Simulation summary

thorium oxyselenide (001) with a sodium chloride (100) overlayer, fit 2 by r²SCAN+rVV10 => ideal work of separation 0.196 J/m², shortest film–substrate distance 3.38 angstrom, interface dipole barrier -0.162 eV
yttrium nitride (100) with a sodium chloride (100) overlayer by r²SCAN+rVV10 => ideal work of separation 0.324 J/m², shortest film–substrate distance 2.76 angstrom, interface dipole barrier 0.0251 eV
Zn2PN3(100) with a hexagonal molybdenum disulfide (0001) overlayer by r²SCAN+rVV10 => ideal work of separation 0.441 J/m², shortest film–substrate distance 2.75 angstrom, interface dipole barrier -0.239 eV
Cmcm TiSi2(001) on P42/m PdS(110) by r²SCAN+rVV10 (remark: this method failed a lab check: work of separation) => ideal work of separation 1.90 J/m²
Fm-3m KCl(110) on F-43m ErNiSb(110), fit 2 by r²SCAN+rVV10 => ideal work of separation 1.01 J/m², shortest film–substrate distance 2.70 angstrom, interface dipole barrier -2.32 eV
GST124(0001) with a BaTiSi3O9(0001) overlayer by r²SCAN+rVV10 => ideal work of separation 0.280 J/m², shortest film–substrate distance 2.67 angstrom, interface dipole barrier -0.167 eV
Ba3GeO(010) with a sodium hydride (100) overlayer by r²SCAN+rVV10 => ideal work of separation 0.442 J/m², shortest film–substrate distance 2.34 angstrom, interface dipole barrier 0.162 eV
P63/mmc Hf(0001) on P63/mmc Li3P(10-10), fit 2 by r²SCAN+rVV10 (remark: this method failed a lab check: work of separation) => ideal work of separation 1.50 J/m²
cubic lanthanum aluminate (110) with a potassium chloride (110) overlayer by r²SCAN+rVV10 => ideal work of separation 0.492 J/m², shortest film–substrate distance 2.60 angstrom, interface dipole barrier -1.70 eV
K2HgO2(001) with a zinc chloride (010) overlayer by r²SCAN+rVV10 => ideal work of separation 0.157 J/m², shortest film–substrate distance 3.35 angstrom, interface dipole barrier 0.747 eV
beryllium oxide (10-10) with a magnesium oxide (100) overlayer by r²SCAN+rVV10 => ideal work of separation 0.851 J/m², shortest film–substrate distance 1.80 angstrom, interface dipole barrier -1.70 eV
I41/amd LuPO4(100) on I41/amd YPO4(100) by r²SCAN+rVV10 => ideal work of separation 1.98 J/m², shortest film–substrate distance 2.23 angstrom, interface dipole barrier 0.295 eV
cubic gallium nitride (110) with a zinc telluride (110) overlayer by r²SCAN+rVV10 => ideal work of separation 1.08 J/m², shortest film–substrate distance 2.01 angstrom, interface dipole barrier 0.0670 eV
BaMg2Bi2(0001) with a rhombohedral alumina(0001) overlayer by r²SCAN+rVV10 => ideal work of separation 1.94 J/m², shortest film–substrate distance 2.25 angstrom, interface dipole barrier -0.599 eV
barium stannate (110) with a zinc orthostannate (010) [spinel (110)] overlayer by r²SCAN+rVV10 => ideal work of separation 2.19 J/m², shortest film–substrate distance 2.00 angstrom, interface dipole barrier -0.508 eV
ditellurium pentoxide (001) with a tetragonal germanium dioxide (110) overlayer by r²SCAN+rVV10 => ideal work of separation 0.991 J/m², shortest film–substrate distance 1.82 angstrom, interface dipole barrier 0.784 eV
gadolinium titanate (110) with a strontium fluoride (110) overlayer by r²SCAN+rVV10 => ideal work of separation 0.800 J/m², shortest film–substrate distance 2.16 angstrom, interface dipole barrier -1.04 eV
dimolybdenum nitride (101) with a BaPd(010) overlayer by r²SCAN+rVV10 => ideal work of separation 1.69 J/m², shortest film–substrate distance 2.99 angstrom, Φ(BaPd) − Φ(Mo2N) -1.85 eV
lithium hydride (100) with a HfRu(100) overlayer by r²SCAN+rVV10 (remark: this method failed a lab check: work of separation) => ideal work of separation 2.06 J/m²
SiGe(110) with a lanthanum oxyfluoride (100) overlayer by r²SCAN+rVV10 => ideal work of separation 1.76 J/m², shortest film–substrate distance 1.72 angstrom, interface dipole barrier -3.53 eV
Rb2PtS2(013) with a cubic zinc sulfide (110) overlayer, fit 3 by r²SCAN+rVV10 => ideal work of separation 0.540 J/m², shortest film–substrate distance 2.32 angstrom, interface dipole barrier 2.33 eV
P63/mmc Be(10-10) on F-43m ZnS(110) by r²SCAN+rVV10 (remark: this method failed a lab check: work of separation) => ideal work of separation 0.926 J/m²
Na2HgO2(110) with a rubidium oxide (111) overlayer, fit 4 by r²SCAN+rVV10 => ideal work of separation 0.248 J/m², shortest film–substrate distance 3.10 angstrom, interface dipole barrier -1.24 eV
Fd-3m ZnGa2O4(111) on P63/mmc InGaO3(0001) by r²SCAN+rVV10 => ideal work of separation 2.54 J/m², shortest film–substrate distance 1.81 angstrom, interface dipole barrier -0.924 eV